Simulation summary

GaSb (F-43m), in shear on (111) along [1-10], other stresses relaxed by r²SCAN → length of the most stretched Ga–Sb bond at 0% shear strain 2.657 Å, length of the most stretched Ga–Sb bond at 1.4% shear strain 2.657 Å, length of the most stretched Ga–Sb bond at 3.5% shear strain 2.658 Å, length of the most stretched Ga–Sb bond at 7% shear strain 2.663 Å, length of the most stretched Ga–Sb bond at 10.5% shear strain 2.670 Å, length of the most stretched Ga–Sb bond at 14% shear strain 2.680 Å